Calculated properties

Si: silicon with 2 Al and 1 As added, and 1 Si removed, in charge state +2, structure 08a0bc
functional: PBEsol
energy from the start: 0.17 eV